Compound, Space group, Case, Functional, Remark, Result
barium calcium germanide (BaCaGe), Pnma, -, PET-OMAD-S (machine-learned potential), -, mean atomic volume 32 Å³/atom
Nb-Co-Pb compound NbCoPb, F-43m, -, MS2, -, electron effective mass 1.14 mₑ
Cu3AsS4, I-42m, "Bi substituting for As, 1 in 4", rMS-RPBEl, -, mean density of states in a window of roughly ±0.4 eV centred on E_F 0.342 states/eV per atom
Mg-Au-Zn compound Mg4AuZn3, R-3m, "substitutional Ag on the Au site (AgAu), 1 in 4", vdW-DF2, -, mean density of states in a window of roughly ±0.4 eV centred on E_F 0.343 states/eV per atom
Sr-Zn-Al compound SrZn2Al5, Immm, "(010) slab, 18.3 Å film", r²SCAN, -, WF 4.0 eV
ordered Mg0.4Cd0.1Hg0.5Te, C2, -, r²SCAN, -, hole effective mass (harmonic mean over directions) 0.203 mₑ; excess enthalpy over a mechanical mixture of I-4m2 Mg2Cd3Te5 and I-4m2 Mg2Hg3Te5 1.127 meV per atom
Pb3SnS4, Pm, "Sb substituting for Sn, 1 in 4", r2SCAN+rVV10, doubtful: this method may have relaxed the cell to another structure than the given one, substitutional energy 1.1 eV
Sr2NiCu3Si2, P3m1, -, HSE12, -, mean density of states in a window of roughly ±0.4 eV centred on E_F 0.284 states/eV per atom
Pt-Ni-Cu-Al compound PtNi4CuAl6, P4mm, "neutral antisite Pt on the Al sublattice (PtAl) (next to 6 Al, 2 Cu and 6 Ni), 24-atom cell", PBEsol, -, mean density of states in a window of roughly ±0.4 eV centred on E_F 0.411 states/eV per atom
CrMnFeGa, F-43m, "neutral H interstitial, 32-atom cell", HSE12s, -, mean density of states in a window of roughly ±0.4 eV centred on E_F 0.463 states/eV per atom
cobalt silicide (Co3Si7), Im-3m, -, HSE06, -, cell length a 7.868 Å
(11-20)-oriented ordered Cd0.4Zn0.6S0.4Se0.6 surface, R3m, 8.0 Å film, HSE06, -, theoretical band-gap energy 2.7 eV
SnRb2Br2Cl4, I4/mmm, -, r2SCAN+D3(BJ)-ATM, -, ε_∞ (isotropic average) 2.952; long-wavelength refractive index n_∞ averaged over polarisation directions 1.718
Cu2C3S3, P-1, "substitutional Be on the S site (BeS) (site 1 of 3), 1 in 12", N12, doubtful: it includes the strain energy of another functional's geometry, substitutional energy 1.9 eV
MgSn2O3, Pmmn, "neutral Mg-on-Sn antisite, 24-atom cell, from the pure elements", rVV10, -, E_form -2.0 eV
vanadium tantalum niobium carbide (VTa2NbC4), I-4m2, -, r²SCAN, -, cell length a 4.412 Å; c 8.797 Å
gold antimonide (AuSb), Pnma, "(001) slab, 11.2 Å film", MS-PBEl, -, WF 4.7 eV
PbCdZn6Se8, P-42m, "neutral Li interstitial, 32-atom cell, from the pure elements", BEEF-vdW, doubtful: it includes the strain energy of another functional's geometry, E_form 0.2 eV
cubic V2FeO4, -, -, r²SCAN, -, mean density of states in a window of roughly ±0.4 eV centred on E_F 0.569 states/eV per atom; maximum atom-resolved spin moment 3.604 μ_B
Na6AsPS8, Pm, -, r²SCAN, -, heat of formation -1.0 eV atom⁻¹
Au-In compound Au8In3, C2/m, "neutral H in an interstitial position (H_i), 33-atom cell, In-rich", PBEsol, -, E_form 0.8 eV
potassium vanadium chloride (KVCl6), F-43m, "(110) slab, 10.2 Å film", HISS, -, E_vac − E_CBM 6.2 eV
Nb4Mo5, P-3m1, "Ta substituting for Nb (next to 8 Mo and 6 Nb), 1 in 16", r²SCAN, -, mean density of states in a window of roughly ±0.4 eV centred on E_F 0.546 states/eV per atom
Y3PtAuAgIn3, P3, "neutral In interstitial, 27-atom cell", r²SCAN, -, mean density of states in a window of roughly ±0.4 eV centred on E_F 0.331 states/eV per atom
lanthanum palladium germanide (La2Pd5Ge2), P4/mmm, "neutral antisite Pd on the La sublattice (PdLa) (12-fold site), 36-atom cell, from the pure elements", r2SCAN+SOC, doubtful: it includes the strain energy of another functional's geometry, E_form 2.8 eV
Au-Cu-In compound Au4Cu3In, C2/m, "neutral antisite Au on the In sublattice (AuIn), 32-atom cell, from the pure elements", HSE06, doubtful: it includes the strain energy of another functional's geometry, E_form 0.6 eV
Ba-Sr-In compound BaSrIn, -, "(110) thin film, about 14 Å thick, with Ca for the outermost Ba", HISS, -, theoretical band-gap energy 0.0 eV
ordered Ta1.75Nb0.25Au, I4mm, -, HSE06, -, heat of formation -0.2 eV atom⁻¹
(010)-oriented InSb3Se6 surface, P2_1/m, 6.1 Å film, HSE06, doubtful, VBM depth below vacuum 5.0 eV
Cu3Sn, I4/mmm, "(100) surface, 5.7 Å film", r2SCAN+SOC, doubtful, mean density of states in a window of roughly ±0.2 eV centred on E_F 0.405 states/eV per atom
ordered Cd0.25Zn0.75S0.25Te0.75, Amm2, -, HSE06, -, heat of formation -0.6 eV atom⁻¹
W-Rh compound WRh3, P6_3/mmc, "substitutional Zn on the Rh site (ZnRh), 1 in 18", BLYP, -, mean density of states in a window of roughly ±0.4 eV centred on E_F 0.702 states/eV per atom